r2SCAN+rVV10 gives TaCl5 on hydroxylated α-Al2O3(0001) with 15.3 bridging OH per nm² (molecular adsorption, coverage 0.73 nm⁻²) (remark: a bond of the surface opens) a shortest interfacial Ta-O bond, adsorbate Ta to substrate O of 2.03 Å, an O-H(surf)···Cl hydrogen bond length (shortest, H···Cl) of 2.12 Å and a largest change in Ta-Cl bond length on adsorption of 0.092 Å.

r2SCAN+rVV10 predicts that Ta(OMe)5 adsorbed on α-cristobalite SiO2(101) with 4.9 single silanols per nm² (molecular adsorption, coverage 0.61 nm⁻²) has a shortest interfacial Ta-O bond, adsorbate Ta to substrate O of 2.35 Å, a closest H···O hydrogen-bonding contact, surface O-H as donor of 1.57 Å, a largest change in Ta-O bond length on adsorption of 0.071 Å and a largest change in C-O bond length on adsorption of 0.024 Å.

r2SCAN+rVV10 predicts that Ta(NtBu)(NEt2)3 adsorbed on amorphous InGaZnO4 with 6.9 OH per nm² (coverage 0.43 per nm², intact) (remark: one small patch, and a learned potential made the glass; the surface is metastable, as it has a lower form; a bond of the surface opens) has a shortest interfacial Ta-O bond, adsorbate Ta to substrate O of 2.16 Å, a shortest interfacial N-Ga bond, adsorbate N to substrate Ga of 1.97 Å, an O-H(surf)···N hydrogen bond length (shortest, H···N) of 1.80 Å, a largest change in Ta-N bond length on adsorption of 0.330 Å, a largest change in C-N bond length on adsorption of 0.047 Å and a largest change in C-C bond length on adsorption of -0.012 Å.

vdW-DF2 predicts that TaF5 adsorbed on Ir(111)-(2×2)-O with 0.25 ML O in fcc hollows (molecular adsorption, coverage 0.98 nm⁻²) (remark: a bond of the surface opens) has a shortest interfacial Ta-O bond, adsorbate Ta to substrate O of 1.92 Å.